First-principles data

Formula, Space group, System, Method, Remark, Result
NiF3 (nickel(III) fluoride), C2/c, -, r2SCAN+U, -, formation energy -1.83 eV/atom
Hf3SnO8, P2, -, r2SCAN, -, bulk modulus 191 GPa
NiAgAl2, Fm-3m, -, r2SCAN, -, shear modulus 46 GPa; Young's modulus 125 GPa
ZrTiN2, R-3m, spin-orbit: if heavy, linear response in r2SCAN, -, electron-phonon coupling λ 0.81
Al2B3, R-3m, spin-orbit: if heavy, r2SCAN, -, "phonon-limited resistivity at 300 K along the best direction in r2SCAN, with any correction for spin-orbit coupling 5.34 μΩ cm; ratio of the highest to the lowest resistivity by direction in r2SCAN, with any correction for spin-orbit coupling 1.38; phonon-limited resistivity at 77 K by Ziman's formula in r2SCAN, with any correction for spin-orbit coupling 0.34 μΩ cm; rise of the phonon-limited resistivity with temperature at 300 K in r2SCAN, with any correction for spin-orbit coupling 0.488 % per K; Drude lifetime of the electrons at 300 K in r2SCAN, with any correction for spin-orbit coupling 11.3 fs; plasma energy in r2SCAN, with any correction for spin-orbit coupling 8.60 eV"
AlOF (aluminum fluoride oxide), P-6m2, temperature: 300, Boltzmann equation in r2SCAN, -, "mean lattice thermal conductivity in r2SCAN at 300 K 55.5 W/(m K); lattice thermal conductivity in its worst direction at 300 K by the Boltzmann equation in r2SCAN 45.81 W/(m K); ratio of the best direction's lattice thermal conductivity to the worst's at 300 K by the Boltzmann equation in r2SCAN 1.63; mean width of the phonons, as a share of their frequency, at 300 K by the Boltzmann equation in r2SCAN 0.96 %; share of the lattice thermal conductivity that is tunnelling between modes at 300 K by the Boltzmann equation in r2SCAN 0.35 %"
Mg2Ti9Co2I5, P-4m2, -, r2SCAN, the magnetic order is undecided, largest atomic moment 1.37 μB; magnetisation 0.04 T; size of the spin polarisation at Fermi level 15 %
Na12Li4Al4GeTe12, I23, -, HSE06, -, calculated band gap 2.45 eV